Simulation summary

With r²SCAN+rVV10, we obtain for the reaction Zr-O-H* + SiH3(NiPr2) → Zr-O-SiH3* + HNiPr2 (next cycle's ligand exchange; following O-H* + ZrCl4 → O-ZrCl3* + HCl and then O-ZrCl3* + H2O → O-ZrCl2(OH)* + HCl and then O-ZrCl2(OH)* + H2O → O-ZrCl(OH)2* + HCl and then O-ZrCl(OH)2* + H2O → O-Zr(OH)3* + HCl; the grafted Zr is bonded to one O and one OH of the surface) on hydroxylated α-cristobalite SiO₂(101) (single silanols, 4.9 OH/nm²) (1.63 nm² cell) a change in outward dipole moment per cell from the pre-reaction to the post-reaction surface (any gaseous product removed) of -0.07 e Å.

Calculations on the etch step (*Si)(*SiH)Si(OH)2 + HF(g) → (*Si)SiF(OH)2 + *SiH2 (HF breaking the Si-Si chain bond; once the site has reacted with 1 H2O) on (110)-oriented silicon in which every top surface atom carries one H atom (1.25 nm² cell) with r²SCAN+rVV10 yield a Δμz per cell (TS − initial surface, z pointing out of the surface) of -0.09 e Å, a Hirshfeld charge on the reacting F atom at the transition state of -0.14 e, a Hirshfeld charge on the reacting H atom at the transition state of 0.05 e and a Δμ⊥ per cell (initial surface → adsorbed products, outward positive) of 0.09 e Å.